r²SCAN+rVV10 gives the reaction GaCl3(g) → GaCl2* + Cl* (dissociative adsorption; GaCl2 goes to the Ge atom and Cl to the Si atom) at the two atoms of one dimer (bare Si and bare Ge) on otherwise H-covered Si(001)-2×1 (2.36 nm² cell) a Ga-Ge bond length of the newly formed bond in the product of 2.40 Å and a Cl-Si bond length of the newly formed bond in the product of 2.11 Å.
r²SCAN+rVV10 gives the reaction GaCl3(g) → GaCl2* + Cl* (dissociative adsorption) at the two atoms of one dimer (bare Ge and bare Ge) on otherwise chlorine-terminated Ge(001) 2x1 surface (in-plane supercell area 2.56 nm²) a Ga-Ge bond length of the newly formed bond in the product of 2.43 Å and a Cl-Ge bond length of the newly formed bond in the product of 2.16 Å.